{"formula": "RbGeH3", "sg": "R3m", "case": "on the lattice of CsGeH3", "xc": "HSE06", "computed bandgap energy [eV]": 2.72}
{"formula": "rhombohedral ordered In0.4Al0.6P0.6As0.4", "sg": "No. 160", "case": "using the In2Ga3P3As2 cell parameters", "xc": "HSE06", "computed bandgap energy [eV]": 1.54}
{"formula": "tetragonal ZrAlGa2", "sg": "No. 123", "case": "using the ZrZnGa2 cell parameters", "xc": "PBEsol", "computed bandgap energy [eV]": 0.00}
{"formula": "monoclinic NiAs2", "sg": "No. 15", "experimental value": "NiAs2 (β, rammelsbergite, marcasite type, Pnnm): band gap = 0.05 eV (ceramic, thermal gap, approximate, from data at 400-500 K, resistivity vs temperature)", "xc": "M06", "computed bandgap energy [eV]": 1.76}
{"formula": "AgAlS2", "sg": "P3m1", "case": "-3% biaxial strain in the (0001) plane", "experimental value": "unstrained AgAlS2 (chalcopyrite, I-42d): band gap = 3.13 eV", "xc": "HSE06", "computed bandgap energy [eV]": 2.59}
{"formula": "cubic ordered Ba0.25Sr0.75Cl2", "sg": "No. 221", "xc": "HSE06", "computed bandgap energy [eV]": 6.43}
{"formula": "monoclinic ordered Al0.5Ga0.5PO4", "sg": "No. 8", "case": "using the AlGaV2O8 cell parameters", "xc": "r2SCAN", "computed bandgap energy [eV]": 2.29}
{"formula": "weberite-type La3TaO7", "sg": "No. 63", "case": "-2% [010] uniaxial strain", "experimental value": "unstrained La3TaO7 (orthorhombic weberite, Cmcm): band gap = 4.6 eV", "xc": "r2SCAN0+SOC", "computed bandgap energy [eV]": 5.97}
{"formula": "tetragonal AgCoB", "sg": "No. 129", "case": "using the MgCoB cell parameters", "xc": "r2SCAN", "computed bandgap energy [eV]": 0.00}
{"formula": "trigonal SrAg2S2", "sg": "No. 164", "xc": "evGW0@PBEsol", "computed bandgap energy [eV]": 1.69}
{"formula": "monoclinic Sn2PbGeSe8", "sg": "No. 10", "case": "[100]–[010] shear strain: +3%", "xc": "r2SCAN+rVV10", "computed bandgap energy [eV]": 0.00}
{"formula": "orthorhombic TiGe", "sg": "No. 63", "xc": "HSE06", "computed bandgap energy [eV]": 0.00}
{"formula": "Cr2FeIr9", "sg": "P-3m1", "xc": "PBEsol", "computed bandgap energy [eV]": 0.00}
{"formula": "rhombohedral In7P3AsSb3", "sg": "No. 160", "xc": "MS0", "computed bandgap energy [eV]": 0.00}
{"formula": "hexagonal W2Ru3Ir3", "sg": "No. 187", "xc": "HSE06", "computed bandgap energy [eV]": 0.00}
{"formula": "Nb3Cu", "sg": "Cmmm", "xc": "HSE06", "computed bandgap energy [eV]": 0.00}
{"formula": "orthorhombic Cd2AlPN4", "sg": "No. 31", "xc": "HSE06", "computed bandgap energy [eV]": 2.42}
{"formula": "zircon-type HfSiO4", "experimental value": "HfSiO4 (amorphous): band gap = 6.0 eV", "xc": "vdW-DF3-opt2", "computed bandgap energy [eV]": 5.39}
{"formula": "SnGeSi4", "sg": "P3m1", "xc": "GW (G0W0 from r2SCAN)", "computed bandgap energy [eV]": 0.73}
{"formula": "WC-type HfS", "sg": "P-6m2", "case": "+1.2% biaxial strain in the (11-20) plane", "xc": "PBEsol", "computed bandgap energy [eV]": 0.00}
{"formula": "trigonal SrZrSeO6", "sg": "No. 149", "xc": "HSE06", "computed bandgap energy [eV]": 3.82}
{"formula": "MgAl2O4 spinel", "xc": "LAK", "computed bandgap energy [eV]": 6.48}
{"formula": "monoclinic ordered Sn0.125Si0.875", "sg": "No. 8", "xc": "r2SCAN", "computed bandgap energy [eV]": 0.46}
{"formula": "tetragonal ZnSnP2", "sg": "No. 115", "experimental value": "ZnSnP2 (I-42d): band gap = 1.45 eV (298 K)", "xc": "evGW@r2SCAN", "computed bandgap energy [eV]": 1.48}